{"compound": "Fe + Pt system (two neutral atoms in free space)", "system": "lowest of the calculated electronic states", "method": "scalar-relativistic r2SCAN", "HOMO energy at 0.3 Å [eV]": -6.40, "HOMO energy at 0.35 Å [eV]": -5.85, "HOMO energy at 0.4 Å [eV]": -4.69, "HOMO energy at 0.45 Å [eV]": -4.66, "HOMO energy at 0.5 Å [eV]": -4.49, "HOMO energy at 0.6 Å [eV]": -5.48}
{"compound": "an isolated pair of neutral Ge and Ir atoms", "system": "lowest electronic state found", "method": "scalar-relativistic r2SCAN", "HOMO energy at 0.8 Å [eV]": -3.63, "HOMO energy at 0.9 Å [eV]": -3.89, "HOMO energy at 1 Å [eV]": -3.90, "HOMO energy at 1.1 Å [eV]": -3.66, "HOMO energy at 1.2 Å [eV]": -4.53, "HOMO energy at 1.3 Å [eV]": -4.84}
{"compound": "an isolated pair of neutral Ru and Sn atoms", "system": "lowest electronic state found", "method": "scalar-relativistic r2SCAN", "HOMO energy at 1.4 Å [eV]": -3.88, "HOMO energy at 1.5 Å [eV]": -3.83, "HOMO energy at 1.6 Å [eV]": -3.54, "HOMO energy at 1.8 Å [eV]": -4.35, "HOMO energy at 2 Å [eV]": -4.37, "HOMO energy at 2.2 Å [eV]": -4.23}
{"compound": "an isolated pair of neutral O and Ni atoms", "system": "lowest electronic state found", "method": "scalar-relativistic r2SCAN", "HOMO energy at 0.4 Å [eV]": -6.07, "HOMO energy at 0.45 Å [eV]": -5.71, "HOMO energy at 0.5 Å [eV]": -5.49, "HOMO energy at 0.6 Å [eV]": -5.15, "HOMO energy at 0.7 Å [eV]": -4.56, "HOMO energy at 0.8 Å [eV]": -4.41}
{"compound": "Kr + Hf system (two neutral atoms in free space)", "system": "lowest of the calculated electronic states", "method": "scalar-relativistic r2SCAN", "HOMO energy at 2.4 Å [eV]": -3.05, "HOMO energy at 2.6 Å [eV]": -3.38, "HOMO energy at 2.8 Å [eV]": -3.46, "HOMO energy at 3 Å [eV]": -3.52, "HOMO energy at 3.25 Å [eV]": -3.57, "HOMO energy at 3.5 Å [eV]": -3.61}
{"compound": "system of two uncharged Kr atoms in free space", "system": "lowest of the calculated electronic states", "method": "scalar-relativistic r2SCAN", "HOMO energy at 3.5 Å [eV]": -9.20, "HOMO energy at 3.75 Å [eV]": -9.35}
{"compound": "Sb + Cs system (two neutral atoms in free space)", "system": "lowest of the calculated electronic states", "method": "scalar-relativistic r2SCAN", "HOMO energy at 0.35 Å [eV]": -2.64, "HOMO energy at 0.4 Å [eV]": -4.58, "HOMO energy at 0.45 Å [eV]": -7.35, "HOMO energy at 0.5 Å [eV]": -7.50, "HOMO energy at 0.6 Å [eV]": -4.64, "HOMO energy at 0.7 Å [eV]": -4.48}
{"compound": "Kr + Os system (two neutral atoms in free space)", "system": "lowest of the calculated electronic states", "method": "scalar-relativistic r2SCAN", "HOMO energy at 2.4 Å [eV]": -4.42, "HOMO energy at 2.6 Å [eV]": -4.41, "HOMO energy at 2.8 Å [eV]": -4.49, "HOMO energy at 3 Å [eV]": -4.60, "HOMO energy at 3.25 Å [eV]": -4.74}
{"compound": "an isolated pair of neutral Al and Kr atoms", "system": "lowest electronic state found", "method": "scalar-relativistic r2SCAN", "HOMO energy at 0.2 Å [eV]": -4.32, "HOMO energy at 0.25 Å [eV]": -4.27, "HOMO energy at 0.3 Å [eV]": -3.76, "HOMO energy at 0.35 Å [eV]": -4.15, "HOMO energy at 0.4 Å [eV]": -3.33, "HOMO energy at 0.45 Å [eV]": -2.70}
{"compound": "an isolated pair of neutral Kr and Bi atoms", "system": "lowest electronic state found", "method": "scalar-relativistic r2SCAN", "HOMO energy at 1.4 Å [eV]": -3.26, "HOMO energy at 1.5 Å [eV]": -3.27, "HOMO energy at 1.6 Å [eV]": -3.29, "HOMO energy at 1.8 Å [eV]": -3.37, "HOMO energy at 2 Å [eV]": -3.47, "HOMO energy at 2.2 Å [eV]": -3.58}
{"compound": "an isolated pair of neutral Be and Co atoms", "system": "lowest electronic state found", "method": "scalar-relativistic r2SCAN", "HOMO energy at 0.8 Å [eV]": -3.68, "HOMO energy at 0.9 Å [eV]": -4.24, "HOMO energy at 1 Å [eV]": -3.80, "HOMO energy at 1.1 Å [eV]": -4.80, "HOMO energy at 1.2 Å [eV]": -5.11, "HOMO energy at 1.3 Å [eV]": -4.77}
{"compound": "an isolated pair of neutral K and Pb atoms", "system": "lowest electronic state found", "method": "scalar-relativistic r2SCAN", "HOMO energy at 0.7 Å [eV]": -3.66, "HOMO energy at 0.8 Å [eV]": -2.72, "HOMO energy at 0.9 Å [eV]": -3.35, "HOMO energy at 1 Å [eV]": -3.38, "HOMO energy at 1.1 Å [eV]": -3.35, "HOMO energy at 1.2 Å [eV]": -3.26}
{"compound": "an isolated pair of neutral Mo and In atoms", "system": "lowest electronic state found", "method": "scalar-relativistic r2SCAN", "HOMO energy at 2.4 Å [eV]": -3.53, "HOMO energy at 2.6 Å [eV]": -3.50}
{"compound": "an isolated pair of neutral Cd and Hf atoms", "system": "lowest electronic state found", "method": "scalar-relativistic r2SCAN", "HOMO energy at 0.4 Å [eV]": -4.54, "HOMO energy at 0.45 Å [eV]": -4.31, "HOMO energy at 0.5 Å [eV]": -3.42, "HOMO energy at 0.6 Å [eV]": -3.96, "HOMO energy at 0.7 Å [eV]": -4.29, "HOMO energy at 0.8 Å [eV]": -4.34}
{"compound": "Ti + Rb system (two neutral atoms in free space)", "system": "lowest of the calculated electronic states", "method": "scalar-relativistic r2SCAN", "HOMO energy at 2 Å [eV]": -2.95, "HOMO energy at 2.2 Å [eV]": -2.90, "HOMO energy at 2.4 Å [eV]": -2.89, "HOMO energy at 2.6 Å [eV]": -2.84, "HOMO energy at 2.8 Å [eV]": -2.63}
{"compound": "system of two uncharged Ag atoms in free space", "system": "lowest of the calculated electronic states", "method": "scalar-relativistic r2SCAN", "HOMO energy at 2.4 Å [eV]": -5.23}
{"compound": "an isolated pair of neutral S and Rh atoms", "system": "lowest electronic state found", "method": "scalar-relativistic r2SCAN", "HOMO energy at 2 Å [eV]": -4.98}
{"compound": "Mo + Bi system (two neutral atoms in free space)", "system": "lowest of the calculated electronic states", "method": "scalar-relativistic r2SCAN", "HOMO energy at 0.4 Å [eV]": -2.98, "HOMO energy at 0.45 Å [eV]": -3.06, "HOMO energy at 0.5 Å [eV]": -4.29, "HOMO energy at 0.6 Å [eV]": -4.03, "HOMO energy at 0.7 Å [eV]": -4.11, "HOMO energy at 0.8 Å [eV]": -4.10}
{"compound": "Sn + Tl system (two neutral atoms in free space)", "system": "lowest of the calculated electronic states", "method": "scalar-relativistic r2SCAN", "HOMO energy at 0.4 Å [eV]": -3.98, "HOMO energy at 0.45 Å [eV]": -2.88, "HOMO energy at 0.5 Å [eV]": -2.48, "HOMO energy at 0.6 Å [eV]": -3.30, "HOMO energy at 0.7 Å [eV]": -2.48, "HOMO energy at 0.8 Å [eV]": -1.57}
{"compound": "an isolated pair of neutral Ar and Se atoms", "system": "lowest electronic state found", "method": "scalar-relativistic r2SCAN", "HOMO energy at 0.2 Å [eV]": -4.44, "HOMO energy at 0.25 Å [eV]": -4.80, "HOMO energy at 0.3 Å [eV]": -5.60, "HOMO energy at 0.35 Å [eV]": -5.51, "HOMO energy at 0.4 Å [eV]": -4.43, "HOMO energy at 0.45 Å [eV]": -3.24}
{"compound": "S + Ti system (two neutral atoms in free space)", "system": "lowest of the calculated electronic states", "method": "scalar-relativistic r2SCAN", "HOMO energy at 0.15 Å [eV]": -7.60, "HOMO energy at 0.2 Å [eV]": -6.14, "HOMO energy at 0.25 Å [eV]": -4.93, "HOMO energy at 0.3 Å [eV]": -4.11, "HOMO energy at 0.35 Å [eV]": -2.85, "HOMO energy at 0.4 Å [eV]": -3.28}
{"compound": "Cl + Au system (two neutral atoms in free space)", "system": "lowest of the calculated electronic states", "method": "scalar-relativistic r2SCAN", "HOMO energy at 0.7 Å [eV]": -3.05, "HOMO energy at 0.8 Å [eV]": -5.27, "HOMO energy at 0.9 Å [eV]": -6.93, "HOMO energy at 1 Å [eV]": -6.81, "HOMO energy at 1.1 Å [eV]": -6.45, "HOMO energy at 1.2 Å [eV]": -6.24}
{"compound": "an isolated pair of neutral Al and Pd atoms", "system": "lowest electronic state found", "method": "scalar-relativistic r2SCAN", "HOMO energy at 1.1 Å [eV]": -3.59, "HOMO energy at 1.2 Å [eV]": -3.59, "HOMO energy at 1.3 Å [eV]": -3.67, "HOMO energy at 1.4 Å [eV]": -3.79, "HOMO energy at 1.5 Å [eV]": -3.90, "HOMO energy at 1.6 Å [eV]": -3.99}
{"compound": "Cr + Fe system (two neutral atoms in free space)", "system": "lowest of the calculated electronic states", "method": "scalar-relativistic r2SCAN", "HOMO energy at 0.5 Å [eV]": -4.51, "HOMO energy at 0.6 Å [eV]": -4.04, "HOMO energy at 0.7 Å [eV]": -4.12, "HOMO energy at 0.8 Å [eV]": -4.27, "HOMO energy at 0.9 Å [eV]": -3.36, "HOMO energy at 1 Å [eV]": -3.38}
{"compound": "He + Te system (two neutral atoms in free space)", "system": "lowest of the calculated electronic states", "method": "scalar-relativistic r2SCAN", "HOMO energy at 0.1 Å [eV]": -8.25, "HOMO energy at 0.125 Å [eV]": -8.22, "HOMO energy at 0.15 Å [eV]": -8.20, "HOMO energy at 0.2 Å [eV]": -8.05, "HOMO energy at 0.25 Å [eV]": -7.71, "HOMO energy at 0.3 Å [eV]": -7.57}
{"compound": "Al + Ge system (two neutral atoms in free space)", "system": "lowest of the calculated electronic states", "method": "scalar-relativistic r2SCAN", "HOMO energy at 1.8 Å [eV]": -4.85, "HOMO energy at 2 Å [eV]": -4.74, "HOMO energy at 2.2 Å [eV]": -4.90}
{"compound": "Fe + Sn system (two neutral atoms in free space)", "system": "lowest of the calculated electronic states", "method": "scalar-relativistic r2SCAN", "HOMO energy at 1.3 Å [eV]": -3.87, "HOMO energy at 1.4 Å [eV]": -4.23, "HOMO energy at 1.5 Å [eV]": -4.31, "HOMO energy at 1.6 Å [eV]": -4.17, "HOMO energy at 1.8 Å [eV]": -4.55, "HOMO energy at 2 Å [eV]": -4.55}
{"compound": "an isolated pair of neutral C and Zn atoms", "system": "lowest electronic state found", "method": "scalar-relativistic r2SCAN", "HOMO energy at 1.5 Å [eV]": -6.12, "HOMO energy at 1.6 Å [eV]": -6.19, "HOMO energy at 1.8 Å [eV]": -5.96}
{"compound": "an isolated pair of neutral Ru atoms", "system": "lowest electronic state found", "method": "scalar-relativistic r2SCAN", "HOMO energy at 0.7 Å [eV]": -4.32, "HOMO energy at 0.8 Å [eV]": -4.16, "HOMO energy at 0.9 Å [eV]": -4.33, "HOMO energy at 1 Å [eV]": -4.31, "HOMO energy at 1.1 Å [eV]": -3.67, "HOMO energy at 1.2 Å [eV]": -3.72}
{"compound": "Ge + Sr system (two neutral atoms in free space)", "system": "lowest of the calculated electronic states", "method": "scalar-relativistic r2SCAN", "HOMO energy at 0.3 Å [eV]": -4.36, "HOMO energy at 0.35 Å [eV]": -4.75, "HOMO energy at 0.4 Å [eV]": -2.19, "HOMO energy at 0.45 Å [eV]": -3.55, "HOMO energy at 0.5 Å [eV]": -4.35, "HOMO energy at 0.6 Å [eV]": -4.03}
{"compound": "He + Br system (two neutral atoms in free space)", "system": "lowest of the calculated electronic states", "method": "scalar-relativistic r2SCAN", "HOMO energy at 2.2 Å [eV]": -7.65, "HOMO energy at 2.4 Å [eV]": -7.68, "HOMO energy at 2.6 Å [eV]": -7.71, "HOMO energy at 2.8 Å [eV]": -7.72}
{"compound": "Y + Ag system (two neutral atoms in free space)", "system": "lowest of the calculated electronic states", "method": "scalar-relativistic r2SCAN", "HOMO energy at 2.2 Å [eV]": -3.53, "HOMO energy at 2.4 Å [eV]": -3.60}